{"compound": "HfTaCAs", "space_group": "P3̄m1", "method": "r2SCAN", "ε2 at 3 eV excluding the intraband (Drude) term": 13, "ε2 at 5 eV excluding the intraband (Drude) term": 11}
{"compound": "Y₂AgO₄", "space_group": "I4/mmm", "method": "r2SCAN", "colour parameter L*": 36, "a* coordinate in CIELAB color space": 39, "b* value": 3, "C*": 39}
{"compound": "Sc₃Pt₂Ga", "space_group": "P4/mmm", "method": "r2SCAN", "plasma frequency [eV]": 4.88, "root-mean-square Fermi velocity [×10⁵ m/s]": 6.03, "interconnect figure of merit ρλ [×10⁻¹⁶ Ω m²]": 13.3, "lowest free-carrier plasma energy [eV]": 3.48, "largest intraband plasma frequency [eV]": 5.45, "ρ0λ along the best axis [×10⁻¹⁶ Ω m²]": 10.8}
{"compound": "Ni₅GeSe₂", "space_group": "I4/mmm", "method": "r2SCAN+rVV10", "mean net atomic charge of Ni from Bader analysis [e]": 0.08, "mean net atomic charge of Ge from Bader analysis [e]": 0.22, "mean net atomic charge of Se from Bader analysis [e]": -0.32}